Calculated properties

When Hf$_6$O$_2$N (P-31m) is calculated with Meep, on r²SCAN, the wire-grid extinction ratio (ER) at λ = 248 nm is 26.6 dB and the wire-grid polarizer transmittance at 248 nm is 45 %.
When Bi2CoFeO6 (P4mm) is calculated with Meep, on r²SCAN with the gap of HSE06, the wire-grid extinction ratio (ER) at λ = 248 nm is 19.8 dB and the wire-grid polarizer transmittance at 248 nm is 53 %.
When BiCu3Ni4O12 (Im-3) is calculated with Meep, on r²SCAN, the wire-grid extinction ratio (ER) at λ = 248 nm is 13.4 dB and the wire-grid polarizer transmittance at 248 nm is 45 %.
When BiIn$_2$O$_5$ (C2/c) is calculated with Meep, on r²SCAN, the wire-grid extinction ratio (ER) at λ = 248 nm is 13.2 dB and the wire-grid polarizer transmittance at 248 nm is 62 %.
When LiTi4O8 (Cm) is calculated with Meep, on r²SCAN, the wire-grid extinction ratio (ER) at λ = 248 nm is 37.4 dB and the wire-grid polarizer transmittance at 248 nm is 44 %.
We ran Meep, on r²SCAN+U with the gap of HSE06 on CoTe6O13 (R-3) and found that its wire-grid extinction ratio (ER) at λ = 248 nm is 22.2 dB and its wire-grid polarizer transmittance at 248 nm is 46 %.
When Pr3Pd4Ge4 (Immm) is calculated with Meep, on r²SCAN, the wire-grid extinction ratio (ER) at λ = 248 nm is 28.3 dB and the wire-grid polarizer transmittance at 248 nm is 45 %.
When Hf$_2$ZnN (Cmcm) is calculated with Meep, on r²SCAN, the wire-grid extinction ratio (ER) at λ = 248 nm is 24.8 dB and the wire-grid polarizer transmittance at 248 nm is 44 %.
When CaNiZn (P-62m) is calculated with Meep, on r²SCAN, the wire-grid extinction ratio (ER) at λ = 248 nm is 12.0 dB and the wire-grid polarizer transmittance at 248 nm is 36 %.
We ran Meep, on r²SCAN+rVV10 on Ba$_7$Tl$_3$O$_2$ (Cmmm) and found that its wire-grid extinction ratio (ER) at λ = 248 nm is 12.4 dB and its wire-grid polarizer transmittance at 248 nm is 37 %.
When Mn2Co4GaGe (P4/mmm) is calculated with Meep, on r²SCAN, the wire-grid extinction ratio (ER) at λ = 248 nm is 26.5 dB and the wire-grid polarizer transmittance at 248 nm is 45 %.
When LiPd$_4$Bi (C2/m) is calculated with Meep, on r²SCAN, the wire-grid extinction ratio (ER) at λ = 248 nm is 20.5 dB and the wire-grid polarizer transmittance at 248 nm is 43 %.